* bare tungsten(110), reaction EtSH → SEt* + H* (by S-H scission; EtSH = ethanethiol), 1.13 nm² surface unit cell, gas-phase pressure of 10 Pa: transition-state theory on rev-vdW-DF2//r2SCAN+rVV10 (remark: this method missed its lab check on sticking probabilities; an upper limit; no saddle was found) log10 of the reaction probability per collision (250 °C) 0.0
* amorphous SiO2 surface bearing 4.1 OH groups per nm², reaction Ru(PhEt)(Et-chd) → Ru(PhEt)* + Et-chd (Ru(PhEt)(Et-chd) = (1-ethyl-1,4-cyclohexadiene)(ethylbenzene)ruthenium) at a full inhibitor layer of acetic acid (bound by AcOH + OH* → C2H3O2* + H2O; 3.4 per nm²), less one molecule per cell,, 1.45 nm² surface unit cell, gas-phase pressure of 10 Pa: transition-state theory on r2SCAN+rVV10 (remark: not checked against measurements; from a constrained structure, not a true saddle; one patch of a glass that a learned potential made; the constraint may raise the top; the slab has a lower form; the true top may be higher; with estimated vibrations) log10 of the reaction probability per collision (250 °C) -23.1
* bare TiN(100) slab, reaction Ru(chd)(CO)3 → C9H7O3Ru* + H* (by C-H scission, on the surface's metal atoms; Ru(chd)(CO)3 = tricarbonyl(1,3-cyclohexadiene)ruthenium) at a full inhibitor layer of bis(dimethylamino)dimethylsilane (bound by SiMe2(NMe2)2 → SiC4H12N* + C2H6N*; 1.1 per nm²), less one molecule per cell,, 1.78 nm² surface unit cell, gas-phase pressure of 10 Pa: transition-state theory on optB88-vdW//r2SCAN+rVV10 (remark: not checked against measurements; no saddle was found; the products lie above the transition state; with estimated vibrations) log10 of the reaction probability per collision (250 °C) -2.6
* hydroxylated m-ZrO2(-111) slab carrying 4.5 bridging OH per nm², reaction [C4H9S]* + Hf(NMe2)4 → NMe2* + [C4H9S]Hf(NMe2)3 (Hf(NMe2)4 = tetrakis(dimethylamido)hafnium) at a full inhibitor layer of butanethiol (bound by BuSH + OH* → C4H9S* + H2O; 3.0 per nm²), 1.33 nm² surface unit cell, gas-phase pressure of 10 Pa: transition-state theory on ωB97M-V//r2SCAN+rVV10 (remark: not checked against measurements; no saddle was found; the products lie above the transition state; with estimated vibrations) log10 of the reaction probability per collision (250 °C) -7.9
* the gas-phase abstraction MoO2F2 + H → MoO2F + HF: transition-state theory with Eckart tunneling on ωB97M-V//ωB97X-D3(BJ) (remark: not checked against measurements) log10 of the reaction probability per collision (100 °C, high-pressure limit) -10.2, log10 of the reaction probability per collision (200 °C, high-pressure limit) -8.5, log10 of the reaction probability per collision (300 °C, high-pressure limit) -7.4, log10 of the reaction probability per collision (400 °C, high-pressure limit) -6.6
* gas-phase reaction between WOF4 and atomic H yielding WOF3 and HF by abstraction: transition-state theory with Eckart tunneling on ωB97M-V//ωB97X-D3(BJ) (remark: not checked against measurements; strong spin-orbit coupling is left out) log10 of the reaction probability per collision (100 °C, high-pressure limit) -10.3, log10 of the reaction probability per collision (200 °C, high-pressure limit) -9.0, log10 of the reaction probability per collision (300 °C, high-pressure limit) -7.9, log10 of the reaction probability per collision (400 °C, high-pressure limit) -7.1
* bare molybdenum(110), reaction HfCp2Cl2 → Hf(C5H5)2Cl* + Cl* (HfCp2Cl2 = dichlorobis(cyclopentadienyl)hafnium), 1.12 nm² surface unit cell, gas-phase pressure of 10 Pa: transition-state theory on rev-vdW-DF2//r2SCAN+rVV10 (remark: this method missed its lab check on sticking probabilities; an upper limit; no saddle was found; with estimated vibrations) log10 of the reaction probability per collision (250 °C) 0.0
* amorphous Ta2O5 surface bearing 4.7 OH groups per nm², reaction O-H* + Hf(NEtMe)4 → O-Hf(NEtMe)3* + HNEtMe (Hf(NEtMe)4 = tetrakis(ethylmethylamido)hafnium), 1.27 nm² surface unit cell, gas-phase pressure of 10 Pa: transition-state theory on rev-vdW-DF2//r2SCAN+rVV10 (remark: this method missed its lab check on sticking probabilities; an upper limit; no saddle was found; one patch of a glass that a learned potential made; the slab has a lower form) log10 of the reaction probability per collision (250 °C) 0.0
* amorphous TiO2 surface bearing 4.1 OH groups per nm², reaction [C2H5O]* + Ru(EtCp)2 → EtCp* + [C2H5O]Ru(EtCp) (Ru(EtCp)2 = bis(ethylcyclopentadienyl)ruthenium) at a full inhibitor layer of ethanol (bound by EtOH + OH* → C2H5O* + H2O; 4.1 per nm²), 1.46 nm² surface unit cell, gas-phase pressure of 10 Pa: transition-state theory on HSE06-D3(BJ)//r2SCAN+rVV10 (remark: not checked against measurements; no saddle was found; one patch of a glass that a learned potential made; the products lie above the transition state; with estimated vibrations) log10 of the reaction probability per collision (250 °C) -25.9
* amorphous Al2O3 surface bearing 7.2 OH groups per nm², reaction [C2H5O]* + MoCl5 → Cl* + [C2H5O]MoCl4 at a full inhibitor layer of ethanol (bound by EtOH + OH* → C2H5O* + H2O; 5.4 per nm²), less one molecule per cell,, 1.11 nm² surface unit cell, gas-phase pressure of 10 Pa: transition-state theory on r2SCAN+rVV10 (remark: not checked against measurements; no saddle was found; one patch of a glass that a learned potential made; the products lie above the transition state; the slab has a lower form; with estimated vibrations) log10 of the reaction probability per collision (400 °C) -0.7
* gas-phase reaction Mo(MeCp)(CO)2(NO) + Si(NH2)4 → Mo(NH2)(CO)2(NO) + Si(NH2)3(cyclo[C(CH3)CHCHCHCH]), second reactant: a molecular model of an amino group; surface modeled: silicon nitride: transition-state theory with Eckart tunneling on ωB97M-V//ωB97X-D3(BJ) (remark: not checked against measurements; in ωB97M-V at 300 °C it's limited by the products' separation, so only an upper bound; another of the model's groups binds in the highest saddle, which may lie too low) log10 of the reaction probability per collision (100 °C, high-pressure limit) -36.2, log10 of the reaction probability per collision (200 °C, high-pressure limit) -28.0, log10 of the reaction probability per collision (300 °C, high-pressure limit) -23.0, log10 of the reaction probability per collision (400 °C, high-pressure limit) -20.4
* reaction BCl3(g) + SiH2Cl2(g) → BCl2SiHCl2(g) + HCl(g): transition-state theory with Eckart tunneling on ωB97M-V//ωB97X-D3(BJ) (remark: not checked against measurements) log10 of the reaction probability per collision (100 °C, high-pressure limit) -31.2, log10 of the reaction probability per collision (200 °C, high-pressure limit) -25.7, log10 of the reaction probability per collision (300 °C, high-pressure limit) -22.0, log10 of the reaction probability per collision (400 °C, high-pressure limit) -19.4
* Cu2O(100) slab with 5.6 bridge-bonded OH per nm² (native Cu oxide model), reaction O-H* + Zr(NMe2)4 → O-Zr(NMe2)3* + HNMe2 (Zr(NMe2)4 = tetrakis(dimethylamido)zirconium), 1.43 nm² surface unit cell, gas-phase pressure of 10 Pa: transition-state theory on HSE06-D3(BJ)//r2SCAN+rVV10 (remark: r2SCAN+rVV10 missed its lab check on sticking probabilities; a higher saddle may lie on the way; an upper limit; no saddle was found) log10 of the reaction probability per collision (250 °C) 0.0